amorphous InGaZnO4 of low density (4.75 g/cm³), O atom (bonded to 2 In and 2 Zn at 1.91 to 2.15 Å), defect-free, quenched sample 1 | HSE06 on r2SCAN geometries (remark: such values missed their lab check; a learned potential made the glass) | nuclear quadrupole coupling constant C_Q of ¹⁷O 1.26 MHz